First-principles data

NbF<sub>5</sub> adsorbed on the Si-terminated NbSi<sub>2</sub>(10-12) surface pre-covered by 5.2 I nm⁻², A = 1.53 nm²
functional: rev-vdW-DF2
max. Nb-F bond length (adsorbate): 1.90 Å